{"formula": "Ta(NMe2)5 adsorbed on dried amorphous SiO2, with strained, exposed Si and 1.4 free OH per nm²", "case": "coverage 0.69 per nm², reacted: split into TaC8H24N4 (on O) and C2H6N (on Si), 1 Ta-N bond opened", "xc": "rev-vdW-DF2//r2SCAN+rVV10", "remark": "the same calculation in r2SCAN+rVV10 missed its lab check; one small patch, and a learned potential made the glass; the surface is metastable, as it has a lower form; other products may be lower", "adsorption energy with surface reaction, referenced to the gas-phase molecule (exothermic negative) [eV]": -3.48}
{"formula": "O3 on the bare Ta-terminated θ-TaN(0001) surface", "case": "coverage 1.12 per nm², reacted: split into 3 × O (on Ta), 2 O-O bonds opened", "xc": "rev-vdW-DF2", "remark": "the same calculation in r2SCAN+rVV10 missed its lab check; the surface is metastable, as it has a lower form", "adsorption energy with surface reaction, referenced to the gas-phase molecule (exothermic negative) [eV]": -17.89}
{"formula": "MeCHO adsorbed on Si(100)-(2×1), with one OH and one H on each dimer, and every OH on the same side of the row", "case": "coverage 0.85 per nm², reacted: its O on 1 Si, 1 of its C on 1 Si, inserted into a surface bond, and in the surface 1 Si-Si bond opened", "xc": "HSE06-D3//r2SCAN+rVV10", "remark": "not checked against measurements; other products may be lower", "adsorption energy with surface reaction, referenced to the gas-phase molecule (exothermic negative) [eV]": -1.73}
{"formula": "AlMe2(OiPr) adsorbed on Ge(100)-(2×1), with one H on each dimer atom", "case": "coverage 0.78 per nm², reacted: its O on 1 Ge, its Al on 1 Ge, inserted into a surface bond, and in the surface 1 Ge-Ge bond opened", "xc": "rev-vdW-DF2//r2SCAN+rVV10", "remark": "not checked against measurements; counts from the monomer, though the vapour can be largely dimers; other products may be lower", "adsorption energy with surface reaction, referenced to the gas-phase molecule (exothermic negative) [eV]": -0.58}
{"formula": "HCl/Ru(0001), clean surface", "case": "coverage 0.99 per nm², reacted: split into Cl (on Ru) and H (on Ru), 1 Cl-H bond opened", "xc": "rev-vdW-DF2", "remark": "the same calculation in r2SCAN+rVV10 missed its lab check; other products may be lower", "adsorption energy with surface reaction, referenced to the gas-phase molecule (exothermic negative) [eV]": -2.37}
{"formula": "MeSH adsorbed on bare RuAl(110)", "case": "coverage 1.00 per nm², reacted: split into CH3S (on Ru) and H (on Ru), 1 S-H bond opened", "xc": "vdW-DF2", "remark": "the same calculation in r2SCAN+rVV10 missed its lab check; other products may be lower", "adsorption energy with surface reaction, referenced to the gas-phase molecule (exothermic negative) [eV]": -1.83}
{"formula": "HCl adsorbed on the hydroxylated (-111) surface of monoclinic HfO2 carrying 2.3 terminal OH, 2.3 bridging OH and 2.3 H2O per nm²", "case": "coverage 0.76 per nm², reacted: split into Cl (on Hf) and H (on O), 1 Cl-H bond opened", "xc": "rev-vdW-DF2//r2SCAN+rVV10", "remark": "not checked against measurements; other products may be lower", "adsorption energy with surface reaction, referenced to the gas-phase molecule (exothermic negative) [eV]": -1.51}
{"formula": "amorphous Al2O3 bearing 7.2 OH per nm², with adsorbed ClF3", "case": "coverage 0.90 per nm², reacted: split into OFCl (with O from the surface, unbound) and 2 × F (on Al), 2 Cl-F bonds opened", "xc": "rev-vdW-DF2//r2SCAN+rVV10", "remark": "not checked against measurements; one small patch, and a learned potential made the glass; the surface is metastable, as it has a lower form; other products may be lower", "adsorption energy with surface reaction, referenced to the gas-phase molecule (exothermic negative) [eV]": -2.33}